DFT results

[r2SCAN+rVV10] monoclinic Br₃ClGe₂ [C2/m, no. 12]: formation energy = -0.64 eV per atom
[r2SCAN+rVV10] triclinic C₁₅H₁₁IO₂S [P1̄, no. 2]: formation energy = -0.05 eV per atom